Crystal & System & Functional & Remark & Result \\
\hline
fluorinated β-Ga2O3(010), with 2.9 terminal F and 8.7 bridging F per nm² & band of the antisymmetric Ga-F stretch of F bonded to two Ga (mixed with the skeletal bend at Ga bonded to two F and three O; 4 modes per cell), 1.4 nm² cell & DFT-PBEsol & not checked against measurements; rough, from few k-points & infrared intensity (per cell, summed over both in-plane directions) 420 km/mol \\
otherwise H-covered Si(001)-2×1 & band of the symmetric Si-H stretch of SiH3 bonded to Si (one mode per cell) at the reacting site after the step Si2H6(g) → Si2H5* + H* (at the two atoms of one dimer (bare Si and bare Si)), 2.4 nm² cell & DFT-PBEsol & not checked against measurements; the product may have lower forms; rough, from few k-points & infrared intensity (per cell, summed over both in-plane directions) 58 km/mol \\
α-quartz SiO2(0001) with 9.7 geminal silanols per nm² & band of the O-H stretch of hydrogen-bonded OH bonded to Si (the higher in wavenumber of 2 such; 7 modes per cell), 1.4 nm² cell & rev-vdW-DF2 & not checked against measurements & infrared intensity (per cell, field normal to the surface) 1.1 km/mol \\
bare molybdenum (110) substrate & band of the in-plane vibration of H bonded to three Mo (the higher in wavenumber of 2 such; one mode per cell) at the reacting site before the step Cl* + H* → HCl (earlier: HCl dissociates at a bond to H), 1.1 nm² surface cell & r2SCAN+rVV10 & not checked against measurements & infrared intensity (per cell, field normal to the surface) 0.2 km/mol \\
(111)-oriented bixbyite In$_{2}$O$_{3}$ with a hydroxylated surface (bridging OH: 3.4 nm⁻²) & band of the bend of OH bonded to three In (the higher in wavenumber of 2 such; 3 modes per cell) at the reacting site before the step O-H* + HfCl4 → O-HfCl3* + HCl, 1.8 nm² surface cell & DFT-PBEsol & not checked against measurements; rough, from few k-points & infrared intensity (per cell, summed over both in-plane directions) 300 km/mol \\
clean Si0.5Ge0.5(001)-2×1 & band of the rock of SiH3 bonded to Si (mixed with the motion of the slab's own bonds; 2 modes per cell) at the reacting site after the step SiH4(g) → SiH3* + H* (at the two atoms of one dimer (bare Si and bare Si)), 2.5 nm² surface cell & rev-vdW-DF2 & not checked against measurements; the product may have lower forms & infrared intensity (per cell, field normal to the surface) 1.3 km/mol \\
β-Si3N4(10-10) with 4.5 NH2 and 4.5 NH per nm² & band of the Si-N stretch of NH2 bonded to Si (mixed with the motion of the slab's own bonds; 3 modes per cell), 1.3 nm² cell & rev-vdW-DF2 & not checked against measurements & infrared intensity (per cell, field normal to the surface) 190 km/mol \\
hydroxylated α-Al$_{2}$O$_{3}$(1-102) with terminal and bridging OH densities of 4.1 and 4.1 nm⁻² & band of the O-H stretch of OH bonded to Al (5 modes per cell), 1.2 nm² surface cell & r2SCAN+rVV10 & not checked against measurements & infrared intensity (per cell, field normal to the surface) 80 km/mol \\
Ge(100)-2×1 saturated with one OH and one H per dimer (OH groups aligned on one side of the row) & band of the bend of OH bonded to Ge (4 modes per cell) at the reacting site before the step O-H* + HfCl4 → O-HfCl3* + HCl, 1.3 nm² surface cell & rev-vdW-DF2 & not checked against measurements & infrared intensity (per cell, field normal to the surface) 120 km/mol \\
hydroxylated (-111) face of monoclinic-phase HfO$_{2}$ with singly coordinated OH at 2.3 nm⁻² and bridging OH at 2.3 nm⁻² & band of the skeletal bend at Hf bonded to six O (mixed with the skeletal bend at Mo bonded to five C and O; skeletal bend at Hf bonded to seven O; one mode per cell) at the reacting site after the step Mo(CO)6 → Mo(CO)5* + CO, 1.3 nm² surface cell & rev-vdW-DF2 & not checked against measurements; the product may have lower forms; less sure, as it couples to atoms that were held & infrared intensity (per cell, field normal to the surface) 2.5 km/mol \\
bare AlN(10-10) & band of the rock of CH3 bonded to Si (mixed with the rock of CH3 bonded to Al and Si; the 2nd highest in wavenumber of 3 such; 2 modes per cell) at the reacting site after the step SiMe3(NMe2) → SiMe3* + NMe2*, 0.9 nm² surface cell & DFT-PBEsol & not checked against measurements; the product may have lower forms & infrared intensity (per cell, field normal to the surface) 0.3 km/mol \\
(3 NH$_{2}$ + NH$_{3}$)/GaN(0001) with one adsorbate atop every surface Ga & band of the wag of NH2 bonded to Ga (mixed with the torsion of NH3 bonded to Ga; the 2nd highest in wavenumber of 3 such; 3 modes per cell), 1.0 nm² surface cell & rev-vdW-DF2 & not checked against measurements; the slab has an unscreened polarization field & infrared intensity (per cell, field normal to the surface) 6.0 km/mol \\